Simulation summary

La₁₆AgNi₇O₃₂ [P1̄] | r²SCAN+U | formation energy: -2.98 eV/atom
aluminum antimonate [I4₁md] | DFT (r2SCAN) | formation energy: -2.31 eV/atom
Pb7HgCr8O32 [P1] | DFT (r2SCAN) | formation energy: -1.70 eV/atom
Heusler YCu2In [Fm-3m] | DFT (r2SCAN) | formation energy: -0.36 eV/atom
KAlAs₂S₅ [P1] | DFT (r2SCAN) | formation energy: -0.76 eV/atom
Ti3Rh2Au2 [I4/mmm] | DFT (r2SCAN) | formation energy: -0.62 eV/atom
Sr2GeO4 [Fd-3m] | DFT (r2SCAN) | formation energy: -2.48 eV/atom
Ca2RhH6 [Fm-3m] | DFT (r2SCAN) | formation energy: -0.65 eV/atom
ZrRh [Cmcm] | DFT (r2SCAN) | formation energy: -0.85 eV/atom
Ba₂CuRuO₆ [P6₃/mmc] | r²SCANh | formation energy: -1.87 eV/atom
Ba₂InO₃Cl [P4/nmm] | r²SCAN+rVV10 | formation energy: -2.66 eV/atom
SmCuO₂ [R3̄m] | DFT (r2SCAN) | formation energy: -2.50 eV/atom
Hf3CoPt2Sn3 [Imm2] | DFT (r2SCAN) | formation energy: -0.84 eV/atom
Sr3AgAsO6 [R-3c] | hybrid DFT (HSE06) | formation energy: -2.08 eV/atom
CoNi5 [P-6m2] | DFT (r2SCAN) | formation energy: 0.03 eV/atom
Hf11Ti35BeAl [Pm] | DFT (r2SCAN) | formation energy: 0.02 eV/atom
IrTl [P4/mmm] | r²SCAN+rVV10 | formation energy: 0.56 eV/atom
Ti3B4 [Immm] | DFT-PBEsol | formation energy: -0.99 eV/atom
AuP₅O₁₃ [Pc] | r²SCAN+rVV10 | formation energy: -1.98 eV/atom
Pd13Tl2 [Fmmm] | DFT (r2SCAN) | formation energy: -0.08 eV/atom
K₂Li₂TiO₄ [P2₁/c] | DFT (r2SCAN) | formation energy: -2.43 eV/atom
NiRh2Pt2 [I4/mmm] | DFT (r2SCAN) | formation energy: -0.07 eV/atom
LiInN [P3̄m1] | DFT (r2SCAN) | formation energy: -0.35 eV/atom
MgTi₃O₆ [R3], no spin | DFT (r2SCAN) | formation energy: -3.17 eV/atom
Cu₂Ga₃ [P4/mmm] | r²SCAN+rVV10 | formation energy: -0.05 eV/atom
HgZnSi2As4 [I-4] | r²SCAN+rVV10 | formation energy: -0.14 eV/atom
CuP [Pbca] | DFT (r2SCAN) | formation energy: -0.08 eV/atom
CuVO₂(OH)₂ [C2/c] | r²SCAN+rVV10 | formation energy: -1.52 eV/atom
LiAlC [P4/nmm], no spin | DFT (r2SCAN) | formation energy: -0.18 eV/atom
Sc₂GaAlTe₆ [Cm] | DFT (r2SCAN) | formation energy: -0.90 eV/atom
CsCl-type CsI [Pm-3m] | r²SCAN+rVV10 | formation energy: -1.80 eV/atom; vs expt.: formation enthalpy = -346.6 kJ/mol, or -1.796 eV/atom (B2, 298.15 K)
SrB₂O₃F₂ [P2₁/c] | DFT (r2SCAN) | formation energy: -3.19 eV/atom